When a (112̄6)-oriented surface of yttrium hafnium tantalum boride YHfTaB₆ (space group No. 183) is calculated with r2SCAN, the surface energy σ is 2.73 J/m².
We ran r2SCAN+rVV10 on the copper mercury aluminum telluride CuHg₂AlTe₄ (space group No. 31) and found that its κL along the highest-κ direction at 300 K (r2SCAN, BTE) is 1.34 W m-1 K-1.
We ran HSE06 on Ga3B17N18 (space group Amm2) and found that its ΔEf is -1.07 eV/atom.
When MgPtO3 (space group P21/c) is calculated with r2SCAN, the rigidity modulus is 92 GPa and the modulus of elasticity in tension is 239 GPa.
When the rubidium rhenium oxide Rb₄Re₂O₉ (space group No. 1) is calculated with r2SCAN0, the ΔEf is -1.89 eV/atom.
When the scandium hafnium titanium nitride Sc₄HfTiN₆ (space group No. 5) is calculated with r2SCAN, the mass density is 6.15 g/cm^3, the E_compound − E_competing phases is 19 meV atom⁻¹, the energy of cohesion is 6.79 eV/atom and the electronic density of states at the Fermi level N(EF) is 0.22 per eV per atom.
We ran r2SCAN+rVV10 on MgZnTe2 (space group R3m) and found that its mean atomic volume is 30.7 Å^3/atom.
We ran r2SCAN on the magnesium hafnium silver boride MgHfAgB₃ (space group No. 164) and found that its rigidity modulus is 98 GPa and its modulus of elasticity in tension is 239 GPa.